According to SevenNet-l3i5 (machine-learned potential), Ba2TiPbO6 in Fm-3m has a volume of 14.7 Å³ per atom. At the MACE-MPA-0+D3(BJ) (machine-learned potential) level, MgCdZnO₃ in Cm, No. 8 (+3% strain along [001], no Poisson relaxation) shows an energy relative to the unstrained cell of 4.714 meV/atom and a uniaxial stress, positive in tension of 3.762 GPa.